Simulation summary

At the r2SCAN+SOC level, a neutral vacancy on the In sublattice in Au$_{2}$Ag$_{7}$InSn$_{2}$ (P3m1) (48-atom host supercell) shows an average DOS within approximately ±0.4 eV of the Fermi level of 0.298 states/eV per atom.

At the r2SCAN level, Pd$_{2}$Si (Fm$\bar{3}$m) shows an average DOS within approximately ±0.4 eV of the Fermi level of 0.439 states/eV per atom.

According to HSE06, MoRuCoAl9 (R3) (remark: doubtful: the cells may be in different spin or electronic states, so their differences needn't come from the stated change) has an average DOS within approximately ±0.4 eV of the Fermi level of 0.190 states/eV per atom, a spin polarization near the Fermi level of -8.07 % and a maximum spin magnetic moment on a single atom of 1.968 μB.

According to HSE06, a neutral vacancy on the Ti sublattice (11-fold site) in Ti$_{5}$Ni$_{4}$P$_{4}$ (P$\bar{1}$) (26-atom host supercell) has an average DOS within approximately ±0.4 eV of the Fermi level of 0.475 states/eV per atom.

At the optB88-vdW level, a neutral vacancy on the Ta sublattice (site 2 of 3) in ordered Ta$_{1.5}$Nb$_{0.5}$WRu (Pmm2) (32-atom host supercell) shows an average DOS within approximately ±0.4 eV of the Fermi level of 0.612 states/eV per atom.

At the r2SCAN-L level, TiNi$_{2}$Cu (P4/mmm) shows an average DOS within approximately ±0.4 eV of the Fermi level of 0.513 states/eV per atom.

At the HSE06 level, the neutral H interstitial in Ba$_{2}$YAg$_{3}$Bi$_{4}$ (P$\bar{4}$m2) (30-atom host supercell) shows an average DOS within approximately ±0.4 eV of the Fermi level of 0.257 states/eV per atom.

According to HSE06, a Sn-on-Nb substitution (site 1 of 4) in ordered Ta$_{0.5}$Nb$_{0.5}$N (P3m1) (with 8.33% tin) has an average DOS within approximately ±0.4 eV of the Fermi level of 0.170 states/eV per atom.

According to PBEsol, TiRu$_{6}$Si$_{5}$ (Cmmm) has an average DOS within approximately ±0.4 eV of the Fermi level of 0.206 states/eV per atom, a G$_{H}$ of 115.8 GPa, a VRH Young's modulus of 304.2 GPa, a ν (Hill average) of 0.314, a polycrystalline longitudinal sound velocity of 6.978 km/s and a transverse sound velocity v$_{t}$ of the polycrystalline aggregate of 3.637 km/s.

According to HSE06, Ru$_{2}$Co$_{3}$Cu$_{5}$ (P$\bar{6}$m2) has an average DOS within approximately ±0.4 eV of the Fermi level of 0.419 states/eV per atom, a spin polarization near the Fermi level of -34.40 % and a maximum spin magnetic moment on a single atom of 2.211 μB.

According to LDA, a neutral vacancy on the Cu sublattice in Mg$_{3}$Y$_{3}$Cu$_{2}$Ga (P31m) (27-atom host supercell) has an average DOS within approximately ±0.4 eV of the Fermi level of 0.774 states/eV per atom.

At the LDA level, a substitutional Al dopant in hcp Ru (P6$_{3}$/mmc) (substitution level 1/36) shows an average DOS within approximately ±0.4 eV of the Fermi level of 0.842 states/eV per atom.

According to optB88-vdW, theta-TaN (P-6m2) has an average DOS within approximately ±0.4 eV of the Fermi level of 0.052 states/eV per atom.

At the AM05 level, Nb4O5 (P42/nmc) shows an average DOS within approximately ±0.4 eV of the Fermi level of 0.318 states/eV per atom.

At the BEEF-vdW level, a neutral Nb-on-Mo antisite in Nb3WMo2 (Cmmm) (24-atom cell) shows an average DOS within approximately ±0.4 eV of the Fermi level of 0.771 states/eV per atom.

At the r2SCAN level, a neutral vacancy on the Sc sublattice in MgSc$_{2}$InN (P4/mmm) (30-atom host supercell) shows an average DOS within approximately ±0.4 eV of the Fermi level of 0.319 states/eV per atom.

At the HSE06 level, Sc$_{8}$C$_{2}$N$_{3}$ (C2/m) shows an average DOS within approximately ±0.4 eV of the Fermi level of 0.280 states/eV per atom.

According to r2SCAN+rVV10, a neutral Nb-on-Ni antisite in NbNi$_{2}$Si$_{2}$ (I4/mmm) (25-atom host supercell) has an average DOS within approximately ±0.4 eV of the Fermi level of 0.461 states/eV per atom.

According to HSE06, Nb substituting for Ta (next to 5 Ta and 3 W) in Ta4W3 (R-3m) (1 in 16) has an average DOS within approximately ±0.4 eV of the Fermi level of 0.690 states/eV per atom.

At the PBEsol level, Au$_{3}$Ag (I4/mmm) shows an average DOS within approximately ±0.4 eV of the Fermi level of 0.277 states/eV per atom.

At the rev-vdW-DF2 level, V substituting for Ta in HfTaSnSe6 (P3m1) (1 in 4) (remark: doubtful: the average over energy may be far from the value at the Fermi level itself, and can even change the other way) shows an average DOS within approximately ±0.4 eV of the Fermi level of 0.256 states/eV per atom and a spin polarization near the Fermi level of 22.38 %.

At the PBEsol level, a neutral vacancy on the Li sublattice in LiSnS$_{2}$ (R$\bar{3}$m) (28-atom host supercell) shows an average DOS within approximately ±0.4 eV of the Fermi level of 0.339 states/eV per atom.

According to PBEsol, a neutral Hf vacancy (site 4 of 6) in Hf6TiC5N2 (Cm) (42-atom cell) has an average DOS within approximately ±0.4 eV of the Fermi level of 0.276 states/eV per atom.

According to PBEsol, a Ge-on-Sn substitution in cubic Mn$_{2}$RuSn (F$\bar{4}$3m) (substitution level 1/8) (remark: doubtful) has an average DOS within approximately ±0.4 eV of the Fermi level of 0.691 states/eV per atom, a spin polarization near the Fermi level of 60.97 %, a total magnetization of the cell of 16.05 μB and a maximum spin magnetic moment on a single atom of 3.230 μB.

According to LDA, Zr$_{4}$Ru (P$\bar{1}$) has an average DOS within approximately ±0.4 eV of the Fermi level of 1.114 states/eV per atom.

At the PBEsol level, In$_{3}$Ge (I4/mmm) shows an average DOS within approximately ±0.4 eV of the Fermi level of 0.432 states/eV per atom.

According to LDA, a sheet of Hf2TaSSe5 (remark: doubtful) has an average DOS within approximately ±0.4 eV of the Fermi level of 0.397 states/eV per atom.

At the PBEsol level, a vanadium-on-W substitution (7-fold site) in MoW$_{2}$O$_{8}$ (Amm2) (substitution level 1/6) shows an average DOS within approximately ±0.4 eV of the Fermi level of 0.257 states/eV per atom.

At the SCAN+rVV10 level, a neutral Rh-on-Ni antisite in RhPtNi$_{2}$Ge$_{2}$ (P4mm) (24-atom host supercell) shows an average DOS within approximately ±0.4 eV of the Fermi level of 0.529 states/eV per atom.

At the SG4 level, a F-on-O substitution (3-fold site) in SrCu$_{2}$O$_{3}$ (Cmmm) (with 16.7% fluorine) shows an average DOS within approximately ±0.4 eV of the Fermi level of 0.323 states/eV per atom.

According to vdW-DF2, Ba$_{2}$VSe$_{4}$ (P2$_{1}$/m) has an average DOS within approximately ±0.4 eV of the Fermi level of 0.393 states/eV per atom, a spin polarization near the Fermi level of 95.27 % and a maximum spin magnetic moment on a single atom of 0.952 μB.

At the LAK level, a neutral vacancy on the Nb sublattice in Ti$_{3}$Nb$_{2}$Al$_{2}$ (R$\bar{3}$m) (28-atom host supercell) shows an average DOS within approximately ±0.4 eV of the Fermi level of 0.884 states/eV per atom.